Calculated properties

Task: estimate the r2SCAN+rVV10 result for monoclinic Rb2Dy2US6 (#12).
Answer: b-axis hole mass m_h,b 38 m₀

Task: estimate the r2SCAN+rVV10 result for triclinic Yb(IO3)3·2H2O (#2).
Answer: per-atom electron population of the occupied Yb(5d) states 1.2, ytterbium 5d band centre (filled states only, valence band top at zero) -3.56 eV, per-atom electron population of the occupied Yb(4f) states 13, ytterbium 4f band centre (filled states only, valence band top at zero) -1.27 eV, per-atom electron population of the occupied H(1s) states 0.4 and hydrogen 1s band centre (filled states only, valence band top at zero) -6.65 eV

Q: What does r2SCAN+U give for Na5W14O44 (P-1)?
A: The theoretical electronic band gap is 0.00 eV.

Task: estimate the r²SCAN result for tetragonal Cu2Si (#141).
Answer: optical dielectric constant (real part, 633 nm) -14 and imaginary permittivity ε″ at 633 nm 19

Task: estimate the r2SCAN+U result for cubic KBa4U3O12 (#229).
Answer: magnetic moment per atom 0.00 μB/atom

Task: estimate the r²SCAN result for orthorhombic AgAuZn (#44).
Answer: electric field gradient V_zz at Ag -2.05 ×10²¹ V/m², asymmetry parameter η of the Ag EFG tensor 0.69, electric field gradient V_zz at Zn 1.20 ×10²¹ V/m², asymmetry parameter η of the Zn EFG tensor 0.22, unsigned quadrupole coupling constant (QCC) of Zn 3.55 MHz and highest nuclear quadrupole resonance frequency of zinc 1.05 MHz

Q: What does r²SCAN give for tetragonal Pd2HfSn (#123)?
A: The nearest-neighbour spacing d(Pd–Pd) is 2.77 angstrom, the first-neighbor distance r(Pd–Hf) is 2.82 angstrom and the first-neighbor distance r(Pd–Sn) is 2.97 angstrom.

Q: What does HSE06 give for antiferroelectric potassium cyanide?
A: The theoretical minimum direct energy gap is 7.14 eV and the theoretical band gap with SOC is 6.89 eV.

Task: estimate the r²SCAN result for rhombohedral Ti3Ni4Zn (#166) (remark: metallic, and in good metals electrons carry most of the heat).
Answer: κ_el at 300 K from the Wiedemann–Franz relation 7.2 W m⁻¹ K⁻¹, Pugh ratio (K/G) 3.14, speed of longitudinal sound waves 5.84 km/s, transverse sound velocity 2.76 km/s, v_m 3.11 km/s, Θ_D 394 K and κ_min 1.1 W m⁻¹ K⁻¹

Q: What does r²SCAN give for monoclinic V2Cr4Ge3C3 (#15)?
A: The resistivity–mean free path product along the worst axis is 32.9 ×10⁻¹⁶ Ω m².

Q: What does r²SCAN give for hexagonal gadolinium oxysulphide (#164)?
A: The magnetic moment per atom is 0.00 μB/atom.

Q: What does r²SCAN give for Ca3In (P63/mmc)?
A: The resistivity–mean free path product along the worst axis is 70.3 ×10⁻¹⁶ Ω m² and the spin polarisation of the current is 11 %.